amorphous Ga-Zn oxide (Ga:Zn = 1:1), O atom (bonded to 2 Ga and 2 Zn; 3.44 Å from the defect) at an O vacancy (charge +2; the missing O was bonded to 1 Ga and 3 Zn; nearest metals Ga at 2.1 Å, Zn at 2.7 Å, Zn at 2.8 Å, Zn at 2.9 Å and Ga at 3.2 Å) by r2SCAN meta-GGA (remark: such values missed their lab check; a learned potential made the glass; includes a lasting rearrangement of the glass) => ¹⁷O quadrupolar coupling constant C_Q -1.15 MHz, electric field gradient asymmetry parameter 0.52
gas-phase ion-pair formation e⁻ + Cu(nacnac)(C2H4) → Cu(C2H4)⁻ (as loosely held pieces) + nacnac⁺ (rearranged) + e⁻, nacnac: N,N'-dimethyl-2,4-pentanediiminato by r2SCAN-D4//ωB97X-D3(BJ) (remark: not checked against measurements) => thermochemical threshold Eth(0 K) 8.59 eV
monoclinic ZrO2 (space group P21/c), Ru_Zr center, charge +1, spin 3/2, about C1 symmetry, nucleus: O with 1 Ru at 1.91 Å and 2 Zr at 2.26 to 2.27 Å, 1.91 Å from the atom with the most spin by PBEsol on HSE06 geometries => isotropic hyperfine interaction with the oxygen-17 nucleus -2.40 MHz, uniaxial hyperfine constant b of the oxygen-17 nucleus (A∥ = a + 2b) 6.54 MHz, quadrupolar coupling constant χ of oxygen-17 -4.35 MHz, site spin magnetisation (Voronoi-cell integration) 0.248 electrons
amorphous In-Ga-O with In:Ga = 1:2, O atom (bonded to 1 In and 2 Ga; 3.35 Å from the defect) at interstitial H (charge -1; as H on metal; nearest metals Ga at 1.6 Å, Ga at 2.0 Å, Ga at 2.9 Å, Ga at 3.0 Å and In at 3.1 Å) by r2SCAN meta-GGA (remark: not checked against measurements; a learned potential made the glass; usually not the lowest form at this charge; without the cell's charged background, about 0.2 eV higher per unit of positive charge; with the core hole its sign may differ) => initial-state O 1s binding energy relative to the average for oxygen in the defect-free film 0.02 eV, ΔEB(O 1s, initial state) with respect to the same site in the defect-free cell -0.18 eV
AlCl3 adsorbed on Al-terminated θ-CuAl2(001) precovered with 3.8 (Cp) per nm², A = 1.83 nm² by rev-vdW-DF2 (remark: the surface itself rearranges; the search may have missed a lower arrangement of the layer) => sum of net atomic Bader charges over the adsorbate -0.07 e, adsorption-induced work function shift Δφ 0.83 eV, largest harmonic frequency of the adsorbed species 524 cm^-1
pyridine adsorbed on β-Si3N4(0001) with 6.0 Si-H and 6.0 NH per nm², molecularly adsorbed at 0.67 per nm² by r2SCAN+rVV10 => adsorbate charge state from Bader charge analysis (net charge, electron gain negative) 0.01 e, ΔE_vac on adsorption -0.37 eV
the gas-phase ligand exchange HfHCl3 + SiH4 → HfH2Cl2 + SiH3Cl by ωB97M-V//ωB97X-D3(BJ) (remark: not checked against measurements) => enthalpy of reaction at 298 K 121.2 kJ/mol, Gibbs free energy of reaction at 100 °C and 1 bar 113.8 kJ/mol, Gibbs free energy of reaction at 200 °C and 1 bar 111.4 kJ/mol, Gibbs free energy of reaction at 300 °C and 1 bar 108.9 kJ/mol, Gibbs free energy of reaction at 400 °C and 1 bar 106.2 kJ/mol
clean β-Ga2O3(010) surface, etch step *Ga + *OH + HCl(g) → *Ga-Cl + H2O(g) (HCl turning OH into H2O; once the site has reacted with 1 HCl), in-plane cell area of 1.37 nm² by r2SCAN+rVV10 (remark: the surface is metastable, as it has a lower form) => highest occupied level of the slab relative to the vacuum level before reaction -6.59 eV, lowest unoccupied orbital energy of the initial slab on the absolute vacuum scale -4.73 eV, change in the slab's outward dipole per simulation cell on going from the unreacted surface to the saddle point -0.05 e Å